Computed values

rev-vdW-DF2//r2SCAN+rVV10 run on hydroxylated m-ZrO2(-111) with 4.5 bridging OH/nm², reaction O-H* + HfCl4 → O-HfCl3* + HCl at a full inhibitor layer of (dimethylamino)trimethylsilane (bound by SiMe3(NMe2) + H* → SiC3H9* + C2H7N; 3.0 per nm²), less one molecule per cell,, A = 1.33 nm² per cell (remark: not checked against measurements) finished: ETS − E(separated reactants) = -1.11 eV, barrier height measured from the adsorbed state = 0.62 eV, change in transition-state energy on inhibition, inhibited minus uninhibited, most favourable site on each surface = 0.84 eV, ΔE, separated reactants → adsorbed products = -1.54 eV, reaction energy between isolated reactants and isolated products = -1.27 eV
binary-encounter-Bethe (BEB) theory on Hartree-Fock orbitals with an ωB97M-V threshold run on gaseous RuS2, name: ruthenium disulfide (remark: not checked against measurements; its ionization threshold is unsure; Hartree-Fock's electronic state may differ from DFT's; a ground state's spin is unsure) finished: maximum total EI cross section = 11.6 Å², energy of the electron-impact ionisation cross-section maximum = 66 eV
transition-state theory on HSE06-D3(BJ)//r2SCAN+rVV10 run on Cu2O(100) with 5.6 bridging OH per nm² (a model of copper's native oxide), carrying the product of O-H* + Ru(PhEt)(Et-chd) → O-Ru(PhEt)(Et-chd·H)*, reaction Ru(PhEt)(Et-chd·H)* + H2 → Ru(Et-chd·H)(H2)* + PhEt, cell footprint 1.43 nm², gas pressure set to 10 Pa (remark: not checked against measurements; a lower path may exist; from a constrained structure, not a true saddle; with estimated vibrations) finished: lg(r_net / s⁻¹) per site, competing pathways excluded, T = 150 °C = -6.8, lg(r_net / s⁻¹) per site, competing pathways excluded, T = 250 °C = -4.8, lg(r_net / s⁻¹) per site, competing pathways excluded, T = 350 °C = -3.4, lg(r_net / s⁻¹) per site, competing pathways excluded, T = 450 °C = -2.3
PBEsol on rescaled RPBE geometries run on Co [#225], B–vacancy complex, FM order, 12 Co around B, vacancy creation included, B from B2H6 decomposition with H2 evolution (remark: not checked against measurements) finished: energy of solution ΔE_sol (ZPE not included) = 0.72 eV, energy of solution E_sol corrected for zero-point vibrations using RPBE frequencies = 0.30 eV
optB88-vdW//rev-vdW-DF2 run on the reaction Ti(NH3)F4* → Ti(NH2)(HF)F3* on N/Ti-terminated TiN(100) (remark: this method puts whole depositions too far uphill) finished: reaction energy for separately adsorbed reactants and products = 1.35 eV
r2SCAN run on amorphous indium gallium zinc oxide with an atomic ratio of In:Ga:Zn = 1:3:2, O atom (bonded to 3 Ga and 1 Zn; to 3 Ga without the defect; 2.60 Å from the defect) at an O vacancy holding two H (charge 0; as two H on metals; the missing O was bonded to 1 Ga and 3 Zn; nearest metals Ga at 1.8 Å, Zn at 2.0 Å, Zn at 2.2 Å, Zn at 2.2 Å and Ga at 3.0 Å) (remark: not checked against measurements; a learned potential made the glass; with the core hole its sign may differ) finished: initial-state O 1s core-level binding energy shift relative to the O average in the defect-free film = 0.27 eV, initial-state contribution to the O 1s binding energy shift, referenced to the same atom with no defect present = -0.27 eV
PBEsol on HSE06 geometries run on monoclinic HfO2 [#14], As_Hf center, charge -2, spin 1/2, about C1 symmetry, nucleus: O with 1 As at 1.86 Å and 2 Hf at 2.02 to 2.16 Å, 1.86 Å from the atom with the most spin (remark: this charge is never the stable one) finished: isotropic ¹⁷O hyperfine constant A_iso = -4.88 MHz, ¹⁷O anisotropic hfi parameter (A∥ − a)/2 = -7.79 MHz, nuclear quadrupole coupling constant of ¹⁷O = -3.51 MHz, atomic spin population (Voronoi partitioning) = 0.062 electrons
r2SCAN ΔSCF on r2SCAN+rVV10 geometries run on α-cristobalite SiO2(101) with 4.9 single silanols per nm², surface O atom (bonded to H and Si; donating an H bond to O; 0.3 Å below the surface's top heavy atom; one of 8 alike) (remark: its lab check passed, but had no case like this) finished: O 1s CEBE (vs. vacuum, calibrated to one measured line) = 538.52 eV, O 1s core-level shift with respect to the substrate line = 0.54 eV, initial-state O 1s chemical shift referenced to the substrate signal = 0.01 eV, final-state contribution to the O 1s core-level shift relative to the substrate peak = 0.53 eV